formula	space group	case	functional	remark	result
alpha-Al2O3	R-3c	C on Al's site next to Cl on O's site, charge +1, spin 1/2, about C1 symmetry, nucleus: Al with 6 O at 1.85 to 2.17 Å, 2.8 Å from the atom with the most spin	HSE06	the isotropic part lacks core polarization	isotropic ²⁷Al hyperfine coupling a 11.7 MHz; axial ²⁷Al hyperfine coupling b (A∥ = a + 2b) 1.21 MHz
Ge(100)-2×1 with both atoms of every dimer capped by a single H	-	reaction Ge-H* + ZrCp(NMe2)3 → Ge-Zr(C5H5)(NMe2)2* + HNMe2 (ligand exchange on a hydrogen-ended surface), periodic surface cell, 1.28 nm²	r2SCAN+rVV10	-	H-N distance at the transition state (a bond that the reaction forms) 1.49 Å; Zr-Ge distance at the transition state (a bond that the reaction forms) 4.50 Å; Ge-H distance at the transition state (a bond that the reaction breaks) 1.73 Å; Zr-N distance at the transition state (a bond that the reaction breaks) 2.17 Å; lower bound on the transition state's imaginary frequency 722 cm-1